First-principles data

Crystal	Functional	Result
cubic Ca (110) grown on hexagonal CrSi2 (10-10)	r2SCAN+rVV10	shortest distance across 2.55 Å
fcc Ni (100) grown on cubic MgTe2 (100)	r2SCAN+rVV10	shortest distance across 2.37 Å; interface dipole 0.638 eV
fcc Au (111) grown on wurtz-stannite Cu2ZnSiS4 (110)	r2SCAN+rVV10	shortest distance across 2.52 Å; interface dipole 0.463 eV
C49 ZrSi2 (021) grown on monoclinic BiS2 (110)	r2SCAN+rVV10	shortest distance across 2.12 Å; interface dipole 0.898 eV
tetragonal Mn3Ga (112) grown on orthorhombic YAlO3 (110)	r2SCAN+rVV10	shortest distance across 1.99 Å; interface dipole 1.60 eV
fcc Al (100) grown on defect chalcopyrite ZnAl2Se4 (001), coincidence cell 2	r2SCAN+rVV10	shortest distance across 2.55 Å; interface dipole -1.05 eV
fluorite-type PtIn2 (111) grown on monoclinic Ba2Bi2O5 (10-1)	r2SCAN+rVV10	shortest distance across 2.27 Å; interface dipole 2.01 eV
fcc Pd (100) grown on ε-GaSe (0001)	r2SCAN+rVV10	shortest distance across 2.44 Å; interface dipole 0.651 eV
fcc Cu (100) grown on tetragonal ZnGa2Se4 (100)	r2SCAN+rVV10	shortest distance across 2.32 Å; interface dipole -1.01 eV
rhombohedral LaAlO3 (01-12) grown on cubic BaF2 (111), coincidence cell 3	r2SCAN+rVV10	shortest distance across 2.08 Å
α-Ti3SiC2 (0001) grown on cubic BAs (110)	r2SCAN+rVV10	shortest distance across 2.21 Å; interface dipole -0.0390 eV
hexagonal C (0001) grown on rhombohedral CsICl2 (11-20)	r2SCAN+rVV10	shortest distance across 3.61 Å; interface dipole -0.357 eV
CsCl-type TmTl (110) grown on tetragonal Ba4As2O (001), coincidence cell 2	r2SCAN+rVV10	shortest distance across 2.75 Å; interface dipole 1.80 eV
P63/m PrBr3(10-10) on Fd-3m Si(111)	r2SCAN+rVV10	shortest distance across 2.45 Å
fcc Cu (111) grown on β-PbF2 (111)	r2SCAN+rVV10	shortest distance across 2.22 Å; interface dipole 0.924 eV
hexagonal ScTe (10-10) grown on trigonal CaZn2P2 (0001)	r2SCAN+rVV10	shortest distance across 2.70 Å; interface dipole -0.233 eV
Fm-3m Cu(111) on R-3m UO2F2(0001)	r2SCAN+rVV10	shortest distance across 2.18 Å; interface dipole -1.42 eV
P6/mmm NbB2(0001) on Pm-3m PbTiO3(100)	r2SCAN+rVV10	shortest distance across 2.14 Å; interface dipole 0.764 eV
fcc Au (110) grown on β-BaB2O4 (11-20)	r2SCAN+rVV10	shortest distance across 2.14 Å; interface dipole 1.72 eV
tetragonal Co2B (101) grown on orthorhombic Sb2Se3 (100)	r2SCAN+rVV10	shortest distance across 2.18 Å; interface dipole 0.195 eV
Pnma NiSi(001) on Pca21 ZrO2(100)	r2SCAN+rVV10	shortest distance across 1.71 Å; interface dipole 0.310 eV
cubic ErSb (100) grown on rock-salt NiO (100)	r2SCAN+rVV10	shortest distance across 2.32 Å; interface dipole 0.601 eV
Fm-3m Ag(110) on Pnma SrCaSi(001)	r2SCAN+rVV10	shortest distance across 2.49 Å; interface dipole 1.80 eV
orthorhombic YSi (001) grown on tetragonal BaTiO3 (100)	r2SCAN+rVV10	shortest distance across 2.23 Å; interface dipole -1.01 eV